When K5Np3O12 (P-62m) is calculated with r²SCAN+U, the average QTAIM atomic volume of K is 18.8 Å³, the average QTAIM atomic volume of Np is 14.8 Å³ and the average QTAIM atomic volume of O is 16.2 Å³.

When YAl2CmO6 (Imm2, no. 44) is calculated with DFT (r2SCAN), the hole effective mass along a is 1.4 m₀, the hole mass parallel to the c-axis is 1.8 m₀ and the hole mass along the b-axis is 1.9 m₀.